Simulation summary

Task: estimate the DD-PBE0 on HSE06 geometries result for the Ti-Be pair ($\mathrm{Ti_{Al}}$–$\mathrm{Be_{Al}}$) in AlN (charge -1, spin 1/2, about Cs symmetry, nucleus: Ti with 5 N at 1.91 to 2.74 Å, part of the defect and with the most spin).
Answer: Voronoi spin population of the atom 0.873 electrons

Q: What does r²SCAN on HSE06 geometries give for the Cu-Al pair ($\mathrm{Cu_{i}}$–$\mathrm{Al_{Hf}}$) in m-HfO$_2$ (charge +1, spin 1/2, about C1 symmetry, nucleus: Cu with 5 O at 1.90 to 2.30 Å, 1 Al at 2.49 Å and 1 Hf at 2.69 Å, part of the defect and with the most spin)?
A: The Voronoi spin population of the atom is 0.594 electrons.

Q: What does HSE06 give for the Ge-Au pair ($\mathrm{Ge_{Si}}$–$\mathrm{Au_{Si}}$) in Si (charge +1, spin 1, about Cs symmetry, nucleus: Si with 4 Si at 2.35 to 2.36 Å, 5.94 Å from the atom with the most spin, mean of 4 alike) (remark: the ground state is unsure)?
A: The Voronoi spin population of the atom is 0.033 electrons, the local s-channel spin population (PAW-sphere projection) is 0.002 electrons, the N$_p$↑ − N$_p$↓ in the atom's PAW sphere is 0.013 electrons and the d-orbital spin population in the atom's PAW sphere is 0.001 electrons.

Q: What does r²SCAN on HSE06 geometries give for a Co-on-Hf substitution in HfSiO$_4$ (I4$_1$/amd) (charge +1, spin 3, about C1 symmetry, nucleus: O with 1 Si at 1.63 Å, 1 Co at 1.97 Å and 1 Hf at 2.25 Å, 1.97 Å from the atom with the most spin) (remark: a lower, rearranged state exists; the ground state is unsure)?
A: The Voronoi spin population of the atom is 0.151 electrons.

Task: estimate the PBEsol on HSE06 geometries result for Be on C's site in 4H-SiC (P63mc) (4H polytype, charge +3, spin 1/2, on the quasi-cubic site of C, about C1 symmetry, nucleus: Si with 3 C at 1.82 to 1.89 Å and 1 Be at 2.24 Å, 3.4 Å from the atom with the most spin).
Answer: Voronoi spin population of the atom 0.160 electrons

Q: What does PBEsol on HSE06 geometries give for the S-In pair ($\mathrm{S_{Ge}}$–$\mathrm{In_{Ge}}$) in Ge (at the measured lattice, charge 0, spin 1/2, about C3v symmetry, nucleus: Ge with 4 Ge at 2.45 to 2.46 Å, 2.45 Å from the atom with the most spin, mean of 6 alike) (remark: the cell is far too small for this state; sensitive to the k-mesh)?
A: The Voronoi spin population of the atom is 0.013 electrons.

Q: What does DD-PBE0 on HSE06 geometries give for the Mg-Li pair ($\mathrm{Mg_{Zn}}$–$\mathrm{Li_{Zn}}$) in ZnGaInO$_4$ (P2/m) (Ga and Zn ordered in rows, charge 0, spin 1/2, about C1 symmetry, nucleus: Ga with 5 O at 1.87 to 2.11 Å, 1.91 Å from the atom with the most spin)?
A: The Voronoi spin population of the atom is -0.011 electrons.

Q: What does r²SCAN on HSE06 geometries give for the W-Al pair ($\mathrm{W_{Hf}}$–$\mathrm{Al_{Zr}}$) in ordered Hf$_{0.5}$Zr$_{0.5}$O$_2$ (Pc) (polar orthorhombic phase, Hf and Zr in alternate (001) planes, charge +2, spin 1/2, about C1 symmetry, nucleus: Hf with 7 O at 2.00 to 2.31 Å, 2.28 Å from the atom with the most spin)?
A: The Voronoi spin population of the atom is -0.007 electrons.

Q: What does DD-PBE0 on HSE06 geometries give for the vacancy-N pair ($\mathrm{V_{P}}$–$\mathrm{N_{P}}$) in GaP (charge 0, spin 1/2, about C1 symmetry, nucleus: P with 4 Ga at 2.35 to 2.45 Å, 2.45 Å from the atom with the most spin) (remark: this charge is never the stable one)?
A: The Voronoi spin population of the atom is 0.062 electrons.

Task: estimate the r²SCAN on HSE06 geometries result for a S-on-O substitution in m-ZrO$_2$ (charge +3, spin 1/2, on the O site with 3 Zr at a mean 2.09 Å, about C1 symmetry, nucleus: S with 1 O at 1.64 Å and 4 Zr at 2.52 to 3.09 Å, part of the defect and with the most spin) (remark: this charge is never the stable one).
Answer: Voronoi spin population of the atom 0.509 electrons

Q: What does HSE06 give for Tc on In's site in bixbyite In2O3 (Ia-3) (charge +2, spin 1, on the In site with 6 O at a mean 2.19 Å, about C2 symmetry, nucleus: Tc with 6 O at 1.90 to 2.13 Å, part of the defect and with the most spin)?
A: The Voronoi spin population of the atom is 1.569 electrons, the local s-channel spin population (PAW-sphere projection) is 0.007 electrons, the N$_p$↑ − N$_p$↓ in the atom's PAW sphere is 0.005 electrons, the d-orbital spin population in the atom's PAW sphere is 1.508 electrons and the N$_f$↑ − N$_f$↓ in the atom's PAW sphere is 0.001 electrons.

Q: What does DD-PBE0 on HSE06 geometries give for the Mg-C pair ($\mathrm{Mg_{Si}}$–$\mathrm{C_{N}}$) in beta-Si$_3$N$_4$ (charge 0, spin 1/2, on the N site with 3 Si at a mean 1.73 Å, about C1 symmetry, nucleus: Si with 4 N at 1.71 to 1.89 Å, 2.68 Å from the atom with the most spin)?
A: The Voronoi spin population of the atom is 0.010 electrons.

Q: What does r²SCAN on HSE06 geometries give for the Y-Y pair ($\mathrm{Y_{La}}$–$\mathrm{Y_{La}}$) in hexagonal La$_2$O$_3$ (P-3m1) (charge +1, spin 1/2, about Cs symmetry, nucleus: La with 7 O at 2.33 to 2.93 Å, 2.93 Å from the atom with the most spin)?
A: The Voronoi spin population of the atom is -0.001 electrons.

Task: estimate the r²SCAN on HSE06 geometries result for the Mn-Ca pair ($\mathrm{Mn_{Ga}}$–$\mathrm{Ca_{Ga}}$) in GaN (charge 0, spin 3/2, about Cs symmetry, nucleus: Mn with 4 N at 1.77 to 1.93 Å, part of the defect and with the most spin).
Answer: Voronoi spin population of the atom 2.839 electrons

Task: estimate the PBEsol on HSE06 geometries result for a Rh-on-Ga substitution in monoclinic Ga$_2$O$_3$ (charge +2, spin 1, on the Ga site with 6 O at a mean 2.00 Å, about Cs symmetry, nucleus: Rh with 6 O at 1.91 to 2.01 Å, part of the defect and with the most spin).
Answer: Voronoi spin population of the atom 0.904 electrons

Task: estimate the DD-PBE0 on HSE06 geometries result for La on Zr's site next to a vacancy of O in ZrSiO4 (I41/amd) (charge +2, spin 1/2, about C1 symmetry, nucleus: Si with 4 O at 1.60 to 1.65 Å, 1.65 Å from the atom with the most spin) (remark: the defect's images may have set the spin's place).
Answer: Voronoi spin population of the atom -0.009 electrons

Task: estimate the r²SCAN on HSE06 geometries result for Na on a lattice site in C (Fd-3m) (charge -1, spin 1, about C2v symmetry, nucleus: C with 4 C at 1.52 to 1.55 Å, 2.24 Å from the atom with the most spin, mean of 2 alike).
Answer: Voronoi spin population of the atom 0.040 electrons

Q: What does PBEsol on HSE06 geometries give for a Pd-on-Ti substitution in rutile TiO$_2$ (P4$_2$/mnm) (charge +1, spin 1/2, about C1 symmetry, nucleus: Ti with 6 O at 1.80 to 2.16 Å, 2.16 Å from the atom with the most spin) (remark: a lower, rearranged state exists)?
A: The Voronoi spin population of the atom is -0.011 electrons.

Task: estimate the PBEsol on HSE06 geometries result for the vanadium interstitial in zinc-blende Si$_{0.5}$Ge$_{0.5}$ (an ordered alloy, charge +1, spin 2, about Td symmetry, nucleus: V with 4 Si at 2.51 Å and 6 Ge at 2.80 to 2.82 Å, part of the defect and with the most spin) (remark: the ground state is unsure; not a gapped ground state in this method).
Answer: Voronoi spin population of the atom 2.213 electrons

Q: What does HSE06 give for Ga on As's site next to S on As's site in zinc-blende GaAs (F-43m) (charge +1, spin 1, about Cs symmetry, nucleus: Ga with 3 As at 2.44 to 2.47 Å and 1 Ga at 2.52 Å, 2.52 Å from the atom with the most spin) (remark: the ground state is unsure)?
A: The Voronoi spin population of the atom is 0.160 electrons, the local s-channel spin population (PAW-sphere projection) is 0.018 electrons, the N$_p$↑ − N$_p$↓ in the atom's PAW sphere is 0.113 electrons and the d-orbital spin population in the atom's PAW sphere is 0.015 electrons.

Task: estimate the PBEsol on HSE06 geometries result for a Ni-on-Sn substitution in cassiterite (SnO$_2$) (charge -1, spin 3/2, about D2h symmetry, nucleus: Sn with 6 O at 2.05 to 2.09 Å, 3.67 Å from the atom with the most spin, mean of 4 alike) (remark: the ground state is unsure).
Answer: Voronoi spin population of the atom 0.003 electrons